Computed values

We ran OFR2 on Zn$_3$TeS$_2$ in Cmc2$_1$, no. 36 (remark: doubtful: it includes the strain energy of another functional's geometry) and found that its ZnTe–ZnS mixing energy (P63mc endmembers as reference) is 28.58 meV atom⁻¹.